Computed values

Ru3NbTa (space group #63)
functional: PET-MAD-S 1.6 (machine-learned potential)
atomic volume: 15.7 Å^3/atom